Within HSE06, on the structure from r2SCAN+U, orthorhombic Mg₂MnTiO₅ (space group Ima2, No. 46) is found to have an ε_∞ of 3.80.